First-principles data

Within PBEsol, Al4Co5Si in No. 123 is found to have a lowest optical phonon at the zone centre (negative if imaginary) of 105.6 cm⁻¹. Within PBEsol+DMFT, AlO6ScTi2 in No. 146 (in the ScTi2VO6 lattice) is found to have a largest lasting moment of a d shell in the paramagnet of 0.918 μB and a largest instantaneous moment of a d shell of 1.327 μB. Cu4ZnZr in No. 216 was studied in r2SCAN, where its bulk modulus equals 148 GPa. Cu4ScTi in No. 123 was studied in SOGGA, where its energy of formation equals -0.17 eV per atom. Within HSE06, AsHf2Sc in No. 63 is found to have a calculated band gap of 0.00 eV. F3H6O3V in No. 160 was studied in PBEsol, where its energy of formation equals -1.69 eV per atom. Within SCAN+rVV10, Br6CaIn in No. 225 is found to have a volume of 41.4 Å³ per atom. Within HSE06, Ag3TlZrS4 in P-43m (+1% biaxial strain in the (001) plane) is found to have a density of 4.875 g/cm³, a mean distance to the nearest neighbour of 2.564 Å, a shortest distance from Ag to its first shell of neighbours of 2.641 Å, a longest distance from Ag to its first shell of neighbours of 2.656 Å and a strain normal to the (001) plane of -0.732 %. Within r2SCAN+D3(BJ), ordered HfSe1.25S0.75 in No. 6 (Pm configuration, 54% heteroatomic pairs) is found to have an energy of formation of -1.67 eV per atom. Within r2SCAN, ordered LaTiHf0.5Zr0.5Pt2 in No. 21 is found to have a calculated band gap of 0.00 eV. ordered Ga0.75Al0.25Te0.25Se0.75 in No. 156 (under biaxial strain of +1% in the (0001) plane) was studied in SCAN+rVV10, where its calculated band gap equals 0.64 eV. Hf5In2N3 in No. 166 was studied in PET-OMat-S (machine-learned potential), where its elastic constant C44 equals 93.70 GPa, its Poisson's ratio (Hill average) equals 0.259, its longitudinal speed of sound in a polycrystal equals 4.723 km/s, its transverse speed of sound in a polycrystal equals 2.695 km/s and its elastic Debye temperature equals 354.8 K.